{"formula": "SiMe3(NMe2) adsorbed on amorphous SiO2 with 2.1 OSiMe3 and 2.1 OH per nm²", "case": "coverage 0.69 per nm², intact", "xc": "ωB97M-V//r2SCAN+rVV10", "remark": "not checked against measurements; one small patch, and a learned potential made the glass; the surface is metastable, as it has a lower form", "electronic adsorption energy ΔE_ads, exothermic negative [eV]": -0.67}
{"formula": "a-Si3N4 surface bearing 4.3 NH2 groups and 4.3 NH groups per nm²", "case": "reaction N-H* + Ru(EtCp)2 → N-Ru(EtCp)* + EtCpH (Ru(EtCp)2 = bis(ethylcyclopentadienyl)ruthenium) at a full inhibitor layer of 2,2,6,6-tetramethyl-3,5-heptanedione (enol) (bound by Hthd + NH2* → C11H19O2* + NH3; 1.7 per nm²), supercell area 1.16 nm², p_gas = 10 Pa", "xc": "transition-state theory on HSE06-D3(BJ)//r2SCAN+rVV10", "remark": "not checked against measurements; from a constrained structure, not a true saddle; its edge-sharing tetrahedra may be unusually reactive; one patch of a glass that a learned potential made; the final products' energy is unknown; the slab has a lower form; with estimated vibrations", "common logarithm of the net per-site reaction rate in s⁻¹ at 150 °C, competition from other reactions ignored": -94.9, "common logarithm of the net per-site reaction rate in s⁻¹ at 250 °C, competition from other reactions ignored": -77.1, "common logarithm of the net per-site reaction rate in s⁻¹ at 350 °C, competition from other reactions ignored": -64.9}
{"formula": "splitting of chemisorbed CH3C(CH3)O into adsorbed CH3CCH3 and an oxygen adatom on Si-terminated C54-type TiSi2(111)", "xc": "harmonic transition-state theory on optB88-vdW//rev-vdW-DF2", "remark": "the same calculation in rev-vdW-DF2 missed its lab check on barriers", "base-10 logarithm of the forward reaction rate constant in s⁻¹ at 200 °C": 8.7, "base-10 logarithm of the forward reaction rate constant in s⁻¹ at 300 °C": 9.5, "base-10 logarithm of the forward reaction rate constant in s⁻¹ at 400 °C": 10.1, "log10 of the backward rate constant in site⁻¹ s⁻¹ at 300 °C and unit coverages": 3.9, "reactive sticking coefficient at 300 °C (log10)": 0.0}
{"formula": "dissociation step *CH3C → *CH3 + *C on the Si-terminated (110) facet of Mo3Si", "xc": "r2SCAN+rVV10//rev-vdW-DF2", "remark": "the same calculation in rev-vdW-DF2 missed its lab check", "forward activation barrier from the adsorbed reactant [eV]": 1.89}
{"formula": "reaction Ru(C2H5)Cp(CO)2* + O* → Ru(cyclo[CCHCHCHCH])(C2H5)(CO)2* + OH* on Ru(0001) precovered with 5.0 O per nm²", "case": "1.59 nm² of surface per periodic cell", "xc": "optB88-vdW//rev-vdW-DF2", "remark": "the same calculation in rev-vdW-DF2 missed its lab check on clean surfaces' barriers", "activation barrier with respect to the separately adsorbed reactants [eV]": 0.98}
{"formula": "MoF + S⁺ + 2e⁻ channel in the electron ionization of gas-phase MoSF", "xc": "B2GP-PLYP-D3(BJ)//ωB97X-D3(BJ)", "remark": "not checked against measurements", "thermochemical reaction threshold ΔE(0 K) [eV]": 14.93}
{"formula": "an O vacancy near the interface of amorphous Al2O3 on amorphous SiO2", "case": "2.6 Å into the amorphous Al2O3 from interface 1, at a site bonded to 3 Al", "xc": "HSE06", "remark": "one site in one model; a nearby site is lower; a lower state of another sort isn't counted; not converged with the cell's size; a lower structure may be missing; this method missed its lab check", "optical (vertical) transition level ε_opt(+2→+1) with respect to the valence band maximum of amorphous Al2O3 [eV]": 4.30, "lattice relaxation energy following the vertical +2 → +1 transition [eV]": 1.47, "optical (vertical) transition level ε_opt(+1→+2) with respect to the valence band maximum of amorphous Al2O3 [eV]": 1.54, "lattice relaxation energy following the vertical +1 → +2 transition [eV]": 1.30, "total mass-weighted displacement, +2/+1 [amu^½ Å]": 2.9}
{"formula": "alpha-germanium", "case": "substitutional Li impurity, charge state -3, off-site Li (interstitial–vacancy-like), free-carrier scattering neglected, defect concentration 1×10²⁰ cm⁻³", "xc": "PBEsol (partly with r2SCAN force constants) + T-matrix and Boltzmann transport", "remark": "the same calculation in r2SCAN missed its lab check on dopants that give free carriers; rough, as its electronic state depends on the k-points; the host's gap nearly or wholly closes in this functional; rough, as a distortion around the defect is nearly unstable; the force constants are rough; sensitive to a small gap between the defect's levels", "200 K lattice thermal conductivity [W/mK]": 23.3, "400 K lattice thermal conductivity [W/mK]": 14.9, "600 K lattice thermal conductivity [W/mK]": 11.1}
{"formula": "CaCu4P2", "sg": "P42/mnm", "case": "r2SCAN structure", "xc": "r2SCAN", "resistivity–mean free path product for transport along a, constant-λ approximation [×10⁻¹⁶ Ω m²]": 45.0, "ρλ along the c axis at constant λ [×10⁻¹⁶ Ω m²]": 18.6, "ρ·λ (constant-MFP model, with ρ taken as 3/Tr σ) [×10⁻¹⁶ Ω m²]": 30.5}
{"formula": "Si-O hydrolysis aided by F⁻ (aqueous, SiO2 modeled as the cluster Si(OSiH3)2(OH)-OSiH3)", "case": "explicit solvation by 3 further H2O, 1 mol dm⁻³ etchant, by an associative mechanism", "xc": "ωB97M-V/SMD//B3LYP-D4", "remark": "this method missed its lab check", "Gibbs free energy barrier at 25 °C (largest rise from the reactants or any preceding minimum) [kJ/mol]": 70.1, "decadic logarithm of the Eyring–Polanyi rate per bond in s⁻¹ at 25 °C with etchant at 1 mol dm⁻³": 0.5, "log_10 of the per-bond second-order Eyring rate constant (M⁻¹ s⁻¹) at 25 °C in the dilute limit": 0.5}
{"formula": "gas-phase dissociative electron attachment e⁻ + InCl3(OMe2) → InCl2(OMe2) + Cl⁻", "xc": "PBE0-D3(BJ)//ωB97X-D3(BJ)", "remark": "not checked against measurements", "thermochemical reaction threshold ΔE(0 K) [eV]": 0.37}
{"formula": "the aqueous oxidation of the Ge-H bond of Ge(GeH3)F2-H (a cluster model of germanium) by H2O2", "case": "3 further explicit waters, etchant at 1 mol/L, multistep oxidation", "xc": "r2SCAN-D4/SMD//B3LYP-D4", "remark": "this method missed its lab check; ωB97M-V's barriers for Ge and SiGe are far above those from measured etch rates", "Gibbs free energy barrier at 25 °C (largest rise from the reactants or any preceding minimum) [kJ/mol]": 87.5, "decadic logarithm of the Eyring–Polanyi rate per bond in s⁻¹ at 25 °C with etchant at 1 mol dm⁻³": -2.5}
{"formula": "NH3* → NH2* + H* on Ir(111) precovered with 7.8 F/nm²", "case": "1.03 nm² of surface per periodic cell", "xc": "optB88-vdW//rev-vdW-DF2", "remark": "not checked against measurements", "reaction energy at infinite separation of the adsorbed species [eV]": 1.26}
{"formula": "amorphous mixed oxide of indium, gallium and zinc in the atomic proportions 1:3:2", "case": "O atom (bonded to 2 In and 1 Ga; 3.81 Å from the defect) at an O vacancy holding one H (charge +1; as H on metal; the missing O was bonded to 1 In and 2 Ga; nearest metals Ga at 1.9 Å, Ga at 1.9 Å, In at 2.7 Å, Zn at 3.4 Å and In at 3.5 Å)", "xc": "LAK on r2SCAN geometries", "remark": "such values missed their lab check; a learned potential made the glass", "¹⁷O QCC (C_Q) [MHz]": 5.49}
{"formula": "reaction of Al(CH3CH(CH2)CH3)3Cl* with Rh(CO)2* to give Al(CH3CH(CH2)CH3)2Cl* and Rh(CH3CH(CH2)CH3)(CO)2* on the Al/Rh-terminated (110) surface of RhAl", "xc": "harmonic transition-state theory on r2SCAN+rVV10//rev-vdW-DF2", "remark": "the same calculation in rev-vdW-DF2 missed its lab check on barriers", "log10 of the forward rate constant in s⁻¹ at 200 °C, per site at unit coverages": 4.3, "log10 of the forward rate constant in s⁻¹ at 300 °C, per site at unit coverages": 5.7, "log10 of the forward rate constant in s⁻¹ at 400 °C, per site at unit coverages": 6.7}
{"formula": "reaction Al(EtCp)I2* → Al(EtCp)I* + I* on Al/Co-terminated CoAl(110)", "xc": "RPBE//rev-vdW-DF2", "remark": "the barrier may be far too high, as the path may not begin at the reactant's lowest pose", "transition-state level on the energy profile, with the gas-phase reactant as zero [eV]": -0.82}